First-principles data

compound & symmetry & system & method & remark & length of the most stretched V–Al bond at 12.5% tensile strain [Å] \\
\hline
vanadium trialuminide & I4/mmm & D022 structure, [100] tensile loading, all other stress components relaxed to zero & r2SCAN meta-GGA & run without spin, though a magnetic state lies lower at the highest stress & 2.995 \\